DFT results

Q: What does DD-PBE0 on HSE06 geometries give for Cr on Sn's site in rutile SnO2 (space group P42/mnm) (charge +2, spin 1, about C2v symmetry, nucleus: O with 2 Sn at 2.21 Å and 1 Cr at 2.26 Å, 2.26 Å from the atom with the most spin)?
A: The isotropic hyperfine interaction with the oxygen-17 nucleus is -27.4 MHz, the anisotropic part b of the ¹⁷O hyperfine interaction (A∥ = a_iso + 2b) is -66.8 MHz, the ¹⁷O nuclear quadrupole coupling e²Qq/h is -13.4 MHz and the N↑ − N↓ in the atom's Voronoi cell is 0.921 electrons.

Task: estimate the DFT-HSE06 result for calcium substituting for zirconium next to carbon substituting for oxygen in monoclinic zirconia (space group P21/c) (charge -1, spin 1/2, on the O site with 3 Zr at a mean 2.09 Å, about C1 symmetry, nucleus: O with 1 C at 1.44 Å and 3 Zr at 2.22 to 2.25 Å, 1.44 Å from the atom with the most spin).
Answer: isotropic hyperfine interaction with the oxygen-17 nucleus -10.0 MHz, anisotropic part b of the ¹⁷O hyperfine interaction (A∥ = a_iso + 2b) -12.2 MHz, ¹⁷O nuclear quadrupole coupling e²Qq/h -6.79 MHz, asymmetry parameter of the electric-field-gradient (EFG) tensor 0.41, N↑ − N↓ in the atom's Voronoi cell 0.075 electrons and site-projected net spin of s character (PAW sphere) 0.001 electrons

Q: What does DFT-HSE06 give for Rh on Hf's site in monoclinic HfO2 (space group P21/c) (charge 0, spin 1/2, about C1 symmetry, nucleus: O with 1 Rh at 1.91 Å and 2 Hf at 2.09 to 2.16 Å, 1.91 Å from the atom with the most spin)?
A: The isotropic hyperfine interaction with the oxygen-17 nucleus is -7.54 MHz, the anisotropic part b of the ¹⁷O hyperfine interaction (A∥ = a_iso + 2b) is -18.6 MHz, the ¹⁷O nuclear quadrupole coupling e²Qq/h is -6.03 MHz, the asymmetry parameter of the electric-field-gradient (EFG) tensor is 0.63, the N↑ − N↓ in the atom's Voronoi cell is 0.098 electrons and the site-projected net spin of s character (PAW sphere) is 0.001 electrons.

Q: What does DFT-HSE06 give for cobalt substituting for titanium in anatase (titanium dioxide) (charge +2, spin 3/2, about C1 symmetry, nucleus: O with 1 Co at 1.78 Å and 2 Ti at 2.20 to 2.38 Å, 1.78 Å from the atom with the most spin) (remark: a lower, rearranged state exists)?
A: The isotropic hyperfine interaction with the oxygen-17 nucleus is -21.6 MHz, the anisotropic part b of the ¹⁷O hyperfine interaction (A∥ = a_iso + 2b) is -40.6 MHz, the ¹⁷O nuclear quadrupole coupling e²Qq/h is -11.5 MHz, the asymmetry parameter of the electric-field-gradient (EFG) tensor is 0.89, the N↑ − N↓ in the atom's Voronoi cell is 0.900 electrons and the site-projected net spin of s character (PAW sphere) is 0.014 electrons.

Task: estimate the r2SCAN on HSE06 geometries result for iridium in an interstitial position in alpha-alumina (space group R-3c) (charge +2, spin 1/2, about Ci symmetry, nucleus: O with 4 Al at 1.90 to 2.15 Å and 1 Ir at 2.03 Å, 2.03 Å from the atom with the most spin, mean of 4 alike) (remark: in a test radical the isotropic part was over 25% off the all-electron value).
Answer: isotropic hyperfine interaction with the oxygen-17 nucleus -4.01 MHz and anisotropic part b of the ¹⁷O hyperfine interaction (A∥ = a_iso + 2b) -1.52 MHz

Task: estimate the r2SCAN on HSE06 geometries result for zinc substituting for gallium next to sulfur substituting for oxygen in monoclinic gallium oxide (charge 0, spin 1/2, on the Ga site with 4 O at a mean 1.84 Å and the O site with 3 Ga at a mean 1.91 Å, about Cs symmetry, nucleus: O with 4 Ga at 1.88 to 2.10 Å, 2.96 Å from the atom with the most spin, mean of 2 alike) (remark: this charge is never the stable one; in a test radical the isotropic part was over 25% off the all-electron value).
Answer: isotropic hyperfine interaction with the oxygen-17 nucleus -4.79 MHz and anisotropic part b of the ¹⁷O hyperfine interaction (A∥ = a_iso + 2b) -4.07 MHz

Q: What does DD-PBE0 on HSE06 geometries give for phosphorus substituting for silicon next to aluminum substituting for silicon in zircon-type hafnium silicate (charge -1, spin 1/2, about C1 symmetry, nucleus: O with 1 P at 1.69 Å and 2 Hf at 2.11 to 2.17 Å, 1.69 Å from the atom with the most spin) (remark: this charge is never the stable one)?
A: The isotropic hyperfine interaction with the oxygen-17 nucleus is -153 MHz, the anisotropic part b of the ¹⁷O hyperfine interaction (A∥ = a_iso + 2b) is -27.6 MHz, the ¹⁷O nuclear quadrupole coupling e²Qq/h is -4.14 MHz and the N↑ − N↓ in the atom's Voronoi cell is 0.173 electrons.

Q: What does DFT-HSE06 give for tungsten substituting for hafnium next to silicon substituting for hafnium in HZO (space group Pc) (polar orthorhombic phase, Hf and Zr in alternate (001) planes, charge +1, spin 1/2, about C1 symmetry, nucleus: O with 1 W at 2.08 Å and 2 Zr at 2.11 to 2.17 Å, 2.08 Å from the atom with the most spin)?
A: The isotropic hyperfine interaction with the oxygen-17 nucleus is -1.06 MHz, the anisotropic part b of the ¹⁷O hyperfine interaction (A∥ = a_iso + 2b) is -5.66 MHz, the ¹⁷O nuclear quadrupole coupling e²Qq/h is -1.75 MHz, the asymmetry parameter of the electric-field-gradient (EFG) tensor is 0.88, the N↑ − N↓ in the atom's Voronoi cell is 0.039 electrons and the p-orbital spin population in the atom's PAW sphere is 0.016 electrons.

Task: estimate the DD-PBE0 on HSE06 geometries result for manganese substituting for lanthanum in hexagonal lanthanum oxide (space group P-3m1) (charge +1, spin 3/2, about Cs symmetry, nucleus: O with 1 Mn at 1.83 Å and 3 La at 2.54 to 2.61 Å, 1.83 Å from the atom with the most spin) (remark: this charge is never the stable one).
Answer: isotropic hyperfine interaction with the oxygen-17 nucleus -10.6 MHz, anisotropic part b of the ¹⁷O hyperfine interaction (A∥ = a_iso + 2b) 3.87 MHz, ¹⁷O nuclear quadrupole coupling e²Qq/h 1.56 MHz and N↑ − N↓ in the atom's Voronoi cell 0.073 electrons

Q: What does DD-PBE0 on HSE06 geometries give for hydrogen in an interstitial position next to magnesium substituting for titanium in tetragonal strontium titanate (space group I4/mcm) (charge 0, spin 1/2, about C1 symmetry, nucleus: O with 1 H at 1.82 Å, 1 Ti at 1.86 Å, 1 Mg at 2.07 Å and 3 Sr at 2.71 to 2.92 Å, 2.76 Å from the atom with the most spin) (remark: this charge is never the stable one; some of the distortion may be the host's own)?
A: The isotropic hyperfine interaction with the oxygen-17 nucleus is -9.64 MHz, the anisotropic part b of the ¹⁷O hyperfine interaction (A∥ = a_iso + 2b) is -9.67 MHz, the ¹⁷O nuclear quadrupole coupling e²Qq/h is 1.00 MHz and the N↑ − N↓ in the atom's Voronoi cell is 0.057 electrons.

Task: estimate the DD-PBE0 on HSE06 geometries result for copper substituting for germanium in tetragonal germanium dioxide (charge +1, spin 2, about C2v symmetry, nucleus: O with 3 Ge at 1.86 to 1.93 Å, 4.45 Å from the atom with the most spin, mean of 4 alike).
Answer: isotropic hyperfine interaction with the oxygen-17 nucleus -0.79 MHz, anisotropic part b of the ¹⁷O hyperfine interaction (A∥ = a_iso + 2b) -1.37 MHz, ¹⁷O nuclear quadrupole coupling e²Qq/h 7.62 MHz and N↑ − N↓ in the atom's Voronoi cell 0.025 electrons

Task: estimate the PBEsol on HSE06 geometries result for hydrogen in an interstitial position next to hydrogen in an interstitial position in zirconium silicate (space group I41/amd) (charge +1, spin 1/2, about C1 symmetry, nucleus: O with 1 Si at 1.62 Å and 2 Zr at 2.22 to 2.25 Å, 2.25 Å from the atom with the most spin) (remark: this charge is never the stable one).
Answer: isotropic hyperfine interaction with the oxygen-17 nucleus 4.83 MHz, anisotropic part b of the ¹⁷O hyperfine interaction (A∥ = a_iso + 2b) -1.27 MHz, ¹⁷O nuclear quadrupole coupling e²Qq/h 2.68 MHz and N↑ − N↓ in the atom's Voronoi cell 0.025 electrons

Q: What does PBEsol on HSE06 geometries give for an oxygen monovacancy next to boron substituting for magnesium in magnesium oxide (space group Fm-3m) (charge 0, spin 1/2, about Cs symmetry, nucleus: O with 5 Mg at 1.98 to 2.06 Å, 2.75 Å from the atom with the most spin)?
A: The isotropic hyperfine interaction with the oxygen-17 nucleus is -15.2 MHz, the anisotropic part b of the ¹⁷O hyperfine interaction (A∥ = a_iso + 2b) is -2.48 MHz, the ¹⁷O nuclear quadrupole coupling e²Qq/h is 1.16 MHz and the N↑ − N↓ in the atom's Voronoi cell is 0.021 electrons.

Q: What does PBEsol on HSE06 geometries give for nitrogen substituting for oxygen next to calcium substituting for yttrium in C-type yttrium oxide (charge +2, spin 1, on the Y site with 6 O at a mean 2.28 Å, about C1 symmetry, nucleus: O with 4 Y at 2.28 to 2.31 Å, 2.89 Å from the atom with the most spin)?
A: The isotropic hyperfine interaction with the oxygen-17 nucleus is -2.09 MHz, the anisotropic part b of the ¹⁷O hyperfine interaction (A∥ = a_iso + 2b) is -2.94 MHz, the ¹⁷O nuclear quadrupole coupling e²Qq/h is 1.01 MHz and the N↑ − N↓ in the atom's Voronoi cell is 0.035 electrons.

Q: What does DFT-HSE06 give for sodium in an interstitial position next to gallium substituting for silicon in alpha-quartz silica (space group P3221) (charge +1, spin 1/2, about C1 symmetry, nucleus: O with 2 Si at 1.60 to 1.63 Å, 2.54 Å from the atom with the most spin) (remark: HSE06, which gave the structure, may spread the hole too far)?
A: The isotropic hyperfine interaction with the oxygen-17 nucleus is -12.7 MHz, the anisotropic part b of the ¹⁷O hyperfine interaction (A∥ = a_iso + 2b) is -12.3 MHz, the ¹⁷O nuclear quadrupole coupling e²Qq/h is -4.99 MHz, the asymmetry parameter of the electric-field-gradient (EFG) tensor is 0.26, the N↑ − N↓ in the atom's Voronoi cell is 0.066 electrons and the site-projected net spin of s character (PAW sphere) is 0.002 electrons.